Simulation summary

Q: What does HSE06 on r2SCAN+rVV10 geometries give for lanthanum-doped Hf0.25Zr0.75O2 in the polar Pca2_1 phase, La on 12.5% of cation sites with compensating V_O on 3.12% of O sites (fully relaxed, one Zr21Hf7La4O62 SQS, lowest unconstrained polarization switching pathway found for 32 f.u.) (remark: the polar phase is strongly distorted)?
A: The calculated band gap (at the transition state) is 5.18 eV.

Q: What does HSE06 on r2SCAN+rVV10 geometries give for lanthanum-doped HfO2 in the polar Pca2_1 phase, La on 12.5% of cation sites with compensating V_O on 3.12% of O sites (epitaxially strained to the (111) plane of the polar phase at +2% biaxial strain, in its own lowest-energy orientation, single Hf28La4O62 SQS) (remark: not checked against measurements; the best-oriented polar phase is strongly distorted)?
A: The calculated band gap (counting any defect levels) is 5.62 eV.

Q: What does HSE06 on r2SCAN+rVV10 geometries give for ZB GaN:Mg (Mg on 18.8% of cation sites, compensating V_N on 6.25% of N sites) (zero pressure, one Ga39Mg9N45 SQS) (remark: this method missed its lab check)?
A: The calculated band gap (counting any defect levels) is 1.62 eV.

Task: estimate the HSE06 on r2SCAN+rVV10 geometries result for an antiparallel ZnBr2/PtSe2 heterobilayer (CdI2-type ZnBr2 on top) in AbC AcB stacking (stacking listed bottom to top, anions in uppercase, layers strained to a common in-plane lattice constant) (remark: not checked against measurements).
Answer: calculated band gap 1.96 eV

Q: What does r2SCAN+rVV10 give for antipolar o-HfO2 (Pbca) with 6.25% In cation substitution compensated by 1.56% vacancies on the O sublattice (epitaxially strained to the (111) plane of the polar phase at -2% biaxial strain, in its own lowest-energy orientation, single Hf30In2O63 SQS) (remark: not checked against measurements)?
A: The calculated band gap (counting any defect levels) is 4.03 eV.

Q: What does optB86b-vdW give for a vertical stack of monolayer SnSe2 (top) and polar monolayer CuBiP2Se6 (bottom) (√3×√3/1×1 supercell, twist angle 30°, polar layer strained to match, its polarization pointing away from SnSe2, which is on its Cu-free side) (remark: not checked against measurements)?
A: The calculated band gap is 0.77 eV.

Q: What does r2SCAN give for (Ca, Si)-codoped w-GaN with Ca on 8.33% and Si on 8.33% of cation sites ((0001)-oriented film at 0% biaxial strain, single Ga40Ca4Si4N48 special quasirandom structure) (remark: the same calculation in HSE06 missed its lab check)?
A: The calculated band gap (counting any defect levels) is 2.02 eV.

Task: estimate the rev-vdW-DF2 with spin-orbit coupling result for monolayer H-WTe2 on a polar monolayer of α-In2Se3-type Ga2S3 (1×1 on 1×1 cells, the polar layer strained to fit, the polar layer's dipole away from H-WTe2, which lies on its sixfold side) (remark: not checked against measurements; rough, as the gap is nearly or fully closed).
Answer: calculated band gap 0.00 eV